According to r2SCAN+rVV10, RaCmCl₅ [No. 15] has an average net Bader charge per Ra atom of 1.67 e, a ⟨q_Bader⟩(Cm) of 2.08 e and an average net Bader charge per Cl atom of -0.75 e.
According to r2SCAN, Rh2PtGa2 [P-3m1] has an average net Bader charge per Rh atom of -0.35 e, an average net Bader charge per Pt atom of -0.75 e and an average net Bader charge per Ga atom of 0.73 e.